According to HSE06//r²SCAN+rVV10, the removal of one surface atom as Ge(g) on Ge(111), with one H on each top Ge atom, after adsorbing 2.4 O per nm² (1.25 nm² cell) (remark: not checked against measurements; an upper bound) has a removal energy (at the easiest site found, with any ligands taken from the surface) of 5.44 eV.